DFT results

With MACE-MPA-0 (machine-learned potential), we obtain for PbHgS2 (space group P3m1) an elastic tensor component C11 of 44.07 GPa, an elastic tensor component C12 of 23.02 GPa, an elastic tensor component C13 of 22.61 GPa, an elastic tensor component C33 of 38.92 GPa and an elastic tensor component C44 of -6.98 GPa.